First-principles data

Formula	Symmetry	System	Theory	Result
Na3Cu3As2Se2S6	P1	on the lattice of Na3Cu3P2Se2S6	optB88-vdW	electron band mass 0.28 m_e
monoclinic CrTa<sub>4</sub>ZrB<sub>6</sub>	No. 10	-	r²SCAN	calculated band gap 0.00 eV